r²SCAN run on chalcopyrite CaGeN₂ finished: density = 4.43 g/cm³, energy above competing phases = 6 meV/atom, cohesive energy = 4.67 eV/atom
r²SCAN run on LiCuAl4 (I4/mmm) finished: density = 3.28 g/cm³, energy above competing phases = 52 meV/atom, cohesive energy = 3.43 eV/atom, states at Fermi level = 0.31 per eV per atom
r²SCAN+rVV10 run on tetragonal Al₂ZnSiAs₄ (I-4) finished: density = 4.23 g/cm³, energy above competing phases = 17 meV/atom, cohesive energy = 3.70 eV/atom
r²SCAN run on tetragonal BePa₂B₁₀ (P4/mmm) finished: density = 7.77 g/cm³, energy above competing phases = 40 meV/atom, cohesive energy = 6.48 eV/atom, states at Fermi level = 0.33 per eV per atom
r²SCAN run on monoclinic BeLiF₃ (C2/c) finished: density = 2.59 g/cm³, energy above competing phases = -1 meV/atom, cohesive energy = 4.99 eV/atom
r²SCAN run on tetragonal Nb₂Ti₂PbBa₂TlO₁₂ (P-4m2) finished: density = 7.38 g/cm³, energy above competing phases = 55 meV/atom, cohesive energy = 6.09 eV/atom, states at Fermi level = 0.20 per eV per atom
r²SCAN run on rhombohedral BiCaO₃ (R3) finished: density = 6.60 g/cm³, energy above competing phases = 20 meV/atom, cohesive energy = 4.57 eV/atom
r²SCAN run on trigonal Cs₂GeH₃ (P3m1) finished: density = 2.33 g/cm³, energy above competing phases = 96 meV/atom, cohesive energy = 2.19 eV/atom, states at Fermi level = 0.28 per eV per atom
r²SCAN run on Nb3Ge2 (P4/mbm) finished: density = 8.42 g/cm³, energy above competing phases = 42 meV/atom, cohesive energy = 5.90 eV/atom, states at Fermi level = 0.61 per eV per atom
r²SCAN run on tetragonal Ga₄Co₂Mn (P4/mmm) finished: density = 7.85 g/cm³, energy above competing phases = 31 meV/atom, cohesive energy = 3.62 eV/atom, states at Fermi level = 0.34 per eV per atom
r²SCAN+U+rVV10 run on β-V2O5 (P21/m) finished: density = 3.87 g/cm³, energy above competing phases = 9 meV/atom; vs experiment: V2O5 (Pmmn): density = 3.36 g/cm³ (293 K)
r²SCAN run on Mn3Al4Ge2 (Immm) finished: density = 5.45 g/cm³, cohesive energy = 3.66 eV/atom, states at Fermi level = 0.356 per eV per atom
r²SCAN run on monoclinic AgTeO₃ (P2₁/m) finished: density = 6.83 g/cm³, energy above competing phases = -7 meV/atom, cohesive energy = 3.53 eV/atom
r²SCAN run on monoclinic Ag₂Ge₂Sb₂Se₅S (Pc) finished: density = 5.68 g/cm³, energy above competing phases = 43 meV/atom, cohesive energy = 3.06 eV/atom
r²SCAN run on tetragonal BeNb₅Si₂ (I4/mcm) finished: density = 6.95 g/cm³, energy above competing phases = 114 meV/atom, cohesive energy = 6.16 eV/atom, states at Fermi level = 0.44 per eV per atom
r²SCAN run on cubic FeWSi (F-43m) finished: density = 10.62 g/cm³, energy above competing phases = 97 meV/atom, cohesive energy = 5.93 eV/atom
r²SCAN run on orthorhombic AlNaI₄ (Pnna) finished: density = 3.60 g/cm³, cohesive energy = 2.64 eV/atom
vdW-DF-cx run on trigonal MoSiSe₄ (P-3m1) finished: density = 5.89 g/cm³, energy above competing phases = 42 meV/atom, states at Fermi level = 0.04 per eV per atom
r²SCAN run on monoclinic WMgCaBaN₄ (P2₁/c) finished: density = 5.91 g/cm³, energy above competing phases = 39 meV/atom, cohesive energy = 5.26 eV/atom
r²SCAN+rVV10 run on rhombohedral MgSb₂S₄ (R-3m) finished: density = 4.16 g/cm³, energy above competing phases = 76 meV/atom, cohesive energy = 3.45 eV/atom
r²SCAN run on Li2In3Sn3 (R-3m) finished: density = 5.36 g/cm³, energy above competing phases = 38 meV/atom, cohesive energy = 2.69 eV/atom, states at Fermi level = 0.18 per eV per atom
r²SCAN+rVV10 run on monoclinic Mo₅Ni₃Si₆N₁₂F₁₂ (Pm) finished: density = 4.84 g/cm³, energy above competing phases = 138 meV/atom, cohesive energy = 5.41 eV/atom
r²SCAN run on Mn2Al3Ge (C2), no spin finished: density = 5.65 g/cm³, cohesive energy = 3.55 eV/atom, states at Fermi level = 1.287 per eV per atom
r²SCAN run on tetragonal SnBe₂SiP₄ (I-4) finished: density = 3.29 g/cm³, energy above competing phases = 18 meV/atom, cohesive energy = 3.99 eV/atom